Computed values

baddeleyite-type hafnia, complex of a silicon atom occupying a hafnium lattice site and a tungsten atom occupying a hafnium lattice site, spin state with total moment 1 μB for defect charge -1 and 2 μB for defect charge -2, metastable form of the defect at charge -2 by r2SCAN (remark: may be a broken-symmetry spin state; such barriers missed their lab check, and real ones can be far lower) -> classical barrier for electron capture at charge state -1 (configuration-coordinate diagram) 0.12 eV, non-radiative electron-capture barrier by Marcus theory, starting from charge state -1 0.12 eV